Simulation summary

AuHg2InS4 (space group Cm) | DFT (PBEsol) | formation energy: -0.22 eV per atom
scheelite lutetium orthoniobate | r2SCAN meta-GGA | hole mass (harmonic mean over directions): 2.052 m_e